Computed values

reaction Pt(CH3)2(CO)2* → Pt(CH3)(CO)2* + CH3* on Si-terminated PtSi(011) (axes b < a < c) precovered with 15.8 Si per nm², in-plane cell area 1.58 nm²
functional: harmonic transition-state theory on r2SCAN+rVV10//rev-vdW-DF2
remark: the same calculation in rev-vdW-DF2 missed its lab check on clean surfaces' barriers; the barrier may be too high, as the path starts above the reactants' lowest state; the surface itself rearranges; the search may have missed a lower arrangement of the layer; may be too fast, as any rise to the separated fragments isn't counted
log10 of the reaction probability per collision from the gas (300 °C): -1.6

the reaction Ir(cod)Cp(g) + 69/4 O2(g) → Ir(s) + 13 CO2(g) + 17/2 H2O(g), cod: 1,5-cyclooctadiene
functional: rev-vdW-DF2
remark: this method missed its lab check, putting depositions too far uphill
electronic reaction energy: -72.23 eV
reaction free energy with each gas at 1 bar (200 °C): -73.93 eV
reaction free energy with each gas at 1 bar (300 °C): -74.37 eV
reaction free energy with each gas at 1 bar (400 °C): -74.82 eV